DFT results

We ran HSE06@PBE on Ca2MgZn3O6 (R3) ((0001) in-plane biaxial strain of -3%) and found that its theoretical Eg^dir is 3.446 eV.

When an ultrathin sheet of In2SeS is calculated with PBE (remark: without LO-TO splitting), the highest Γ-point phonon frequency is 258 cm^-1.